Formula, Symmetry, Case, Theory, Volume per atom [Å3/atom]
AlCdInO4, R3m, at 3 GPa, MACE-MPA-0+D3(BJ) (machine-learned potential), 12.2